First-principles data

With DFT-HSE06, we obtain for Si on Ge's site next to Y on Ge's site in α-quartz GeO2 in P3121 (charge 0, spin 1/2, about C1 symmetry, nucleus: Si with 4 O at 1.58 to 1.64 Å, part of the defect, 3.66 Å from the atom with the most spin) (remark: a lower, rearranged state exists) a net spin within the atom's Voronoi cell of 0.000 electrons. With r2SCAN molecular dynamics, we obtain for one impact of a neutral 25 eV Xe atom on bare W(110) slab (incident along the normal, on a line that passes 0.87 Å from W at the top and 0.84 Å from W 2.1 Å below the top, slab at 0 K, depths below the host's highest atom, negative above it) (remark: one trajectory, not a mean) a projectile kinetic energy E<sub>k</sub> at time 60.8 fs of 4.68 eV, a projectile kinetic energy E<sub>k</sub> at time 89 fs of 3.31 eV, a projectile kinetic energy E<sub>k</sub> at time 137.9 fs of 5.12 eV, a projectile kinetic energy E<sub>k</sub> at time 161.4 fs of 5.23 eV, a projectile kinetic energy E<sub>k</sub> at time 184.9 fs of 5.24 eV and a projectile kinetic energy E<sub>k</sub> at time 231.8 fs of 5.19 eV. With RPBE//rev-vdW-DF2, we obtain for Si<sub>2</sub>H<sub>6</sub> adsorbed on the Si-terminated (10-12) face of NbSi<sub>2</sub> after preadsorption of 7.8 CH<sub>3</sub> species per nm² (1.53 nm² cell) (remark: the same calculation in rev-vdW-DF2 missed its lab check on clean surfaces; the surface itself rearranges; an adsorbed state may be short-lived; it may split as it lands; may include a further rebuilding of the surface) an adsorption energy ΔE<sub>ads</sub> (exothermic negative) of 0.14 eV. Calculations on the reaction O-H* + O-Ti(OEt)3* → (O)2Ti(OEt)2* + EtOH (later ligand exchange; following O-H* + Ti(OEt)4 → O-Ti(OEt)3* + EtOH; the grafted Ti is bonded to one O of the surface) on amorphous SiO2 with 4.1 OH per nm² (1.45 nm² cell) with transition-state theory on HSE06-D3(BJ)//r2SCAN+rVV10 with a CCSD(T) cluster correction (remark: r2SCAN+rVV10 missed its lab check on barriers; may be largely strain; one patch of a glass that a learned potential made; the products lie above the transition state) yield a log₁₀ k at 100 °C (barrier crossing, k in s⁻¹) of 2.8, a log₁₀ k at 200 °C (barrier crossing, k in s⁻¹) of 4.8, a log₁₀ k at 300 °C (barrier crossing, k in s⁻¹) of 6.1 and a log₁₀ k at 400 °C (barrier crossing, k in s⁻¹) of 6.9. With PBE0-D3(BJ)/SMD//B3LYP-D4, we obtain for the aqueous cleavage of the Si-H bond of Si-H on the dimer of a nine-atom cage cut from Si(100) and capped with H (a cluster model of silicon) by NH2O⁻ (3 further explicit waters, etchant at 1 mol/L, associative path) (remark: this method missed its lab check; the change with temperature is unreliable) a log10 of the per-bond transition state theory rate in s⁻¹ at 80 °C in 1 M etchant of -0.1. With r2SCAN+rVV10//rev-vdW-DF2, we obtain for the Langmuir–Hinshelwood reaction between MoNBr* and H* giving MoN* and HBr* on Mo/N-terminated beta-Mo<sub>2</sub>N(001) (remark: the same calculation in rev-vdW-DF2 missed its lab check; the path's real top is probably higher; only an estimate, as no saddle converged; the top lies below the separated reactants or products) an activation energy E<sub>a</sub> (reference: reactants adsorbed separately) of 2.74 eV. Calculations on the band of the O-H stretch of weakly hydrogen-bonded OH bonded to two Al (the lower in wavenumber of 2 such; one mode per cell) at the reacting site after the step O-SiMe3* + Al2Me6 → O-Al2Me5* + SiMe4 (earlier: SiMe3(NMe2) binds at O-H and loses NMe2 as HNMe2) on hydroxyl-terminated α-Al<sub>2</sub>O<sub>3</sub>(0001) (15.3 μ-OH/nm²) (1.4 nm² cell) with r2SCAN+rVV10 (remark: such values missed their lab check in r2SCAN+rVV10; the product may have lower forms) yield a harmonic frequency of 3786 cm⁻¹ and a harmonic wavenumber after deuteration (H → D) of 2757 cm⁻¹. With DFT (LDA), we obtain for rutile TiO2 with 2 Zn for Ti and 4 Ta for Ti in 12 formula units (lowest arrangement found, stress-free, space group Cmmm, the ideal rutile cell's axes a ≤ b) (remark: not checked against measurements) a unit-cell dimension a of 4.621 Å, a lattice parameter b of 4.621 Å, a cell parameter along the c axis of 2.986 Å, a V/f.u. of 31.88 Å³ and a maximum deviation of the cell angles from 90° of 0.5 °. With LAK on r2SCAN geometries, we obtain for a Zn atom (neighbours O at 1.98, 2.00, 2.08 and 2.14 Å; H at 1.87 Å; nearest metal In at 2.92 Å; 1.86 Å from the defect) at interstitial H (charge -1; as H on metal; nearest metals Zn at 1.9 Å, In at 1.9 Å, Zn at 2.1 Å, Zn at 2.2 Å and In at 3.4 Å) in non-crystalline In–Ga–Zn oxide with [In]:[Ga]:[Zn] = 2:1:3 (remark: such values missed their lab check; a learned potential made the glass; usually not the lowest form at this charge; includes a lasting rearrangement of the glass) a ⁶⁷Zn quadrupolar coupling constant C_Q of -16.0 MHz and an EFG asymmetry parameter η of 0.56. With HSE06 on r2SCAN geometries, we obtain for an In atom (bonded to 6 O at 2.08 to 2.61 Å) in amorphous In-Ga-Zn oxide (In:Ga:Zn = 3:1:1) (defect-free, quenched sample 7) (remark: such values missed their lab check, which had only other elements; a learned potential made the glass) a ¹¹⁵In quadrupole coupling C_Q (eQV_zz/h) of 292 MHz. With RPBE//r2SCAN+rVV10, we obtain for the reaction Zr* + N2H4(g) → Zr(N2H4)* at the added Zr atom (originally bonded to 6 F) on β-ZrF4(100) with one added ZrF4 unit (1.54 nm² cell) (remark: not checked against measurements) a ligand-uptake reaction energy of -1.00 eV. Calculations on the recoil ejection of SiBr from the surface of Si(111), with one H on each top Si atom, then modified (H replaced by Br: 2.6 per nm²) (kick along the outward normal to the group SiBr as a whole, which has 3 Si-Si bonds to the surface and whose Si lies 2.25 Å below the highest atom, 1.15 nm² cell at 0 K, one trajectory after a recoil of 18.73 eV) with r2SCAN molecular dynamics yield a SiBr height at 9.1 fs relative to its initial position of 0.52 Å, a SiBr height at 18.58 fs relative to its initial position of 1.04 Å, a SiBr height at 28.37 fs relative to its initial position of 1.54 Å, a SiBr height at 38.53 fs relative to its initial position of 2.02 Å, a SiBr height at 50.91 fs relative to its initial position of 2.58 Å and a SiBr height at 62.08 fs relative to its initial position of 3.06 Å. With DFT-HSE06, we obtain for a Ti substitutional on La in A-type La<sub>2</sub>O<sub>3</sub> (charge 0, spin 1/2, about Cs symmetry, nucleus: La with 7 O at 2.34 to 2.77 Å, 3.44 Å from the atom with the most spin) (remark: hardly checked against measurements for such a metal; the isotropic part lacks core polarization) an isotropic HFCC for lanthanum-139 of 28.4 MHz and a lanthanum-139 axial hyperfine parameter b (with A∥ = a + 2b) of -0.68 MHz. Calculations on an O atom (neighbours Ga at 1.83 Å (which has 4 O), In at 2.14 Å (7 O), In at 2.33 Å (5 O); H at 2.24 Å; 2.24 Å from the defect) at an O vacancy holding one H (charge -1; as H on metal; the missing O was bonded to 2 In and 1 Ga; nearest metals Ga at 1.6 Å, In at 1.9 Å, In at 2.4 Å, In at 3.1 Å and Ga at 3.1 Å) in amorphous indium-gallium oxide (2:1 In:Ga) with DFT-r2SCAN (remark: such values missed their lab check; a learned potential made the glass; metals trap two of the electrons, and in HSE06 such forms are almost never as stable as charge +1) yield a ¹⁷O C_Q of 3.19 MHz and an EFG asymmetry parameter η of 0.83. With DFT-PBEsol, we obtain for an In adatom on Rh(111) (remark: the same calculation in r2SCAN+rVV10 missed its lab check on barriers) an adatom migration barrier for hopping in the most favorable direction of 0.081 eV. Calculations on a slab model of the tetragonal Hf<sub>0.5</sub>Zr<sub>0.5</sub>O<sub>2</sub> (100) surface (P42/nmc, free-standing, 8 cation layers) (indexed on a 3.6 × 3.6 × 5.2 Å cell, Hf and Zr in alternate planes, with 1 × (O replaced by 2 Cl) on each face per 37 Å² cell) with one-shot HSE06 on r2SCAN+rVV10 orbitals and geometries (remark: not checked against measurements; the k-mesh can miss a band edge) yield a χ (bulk CBM, two-surface average) of 3.69 eV.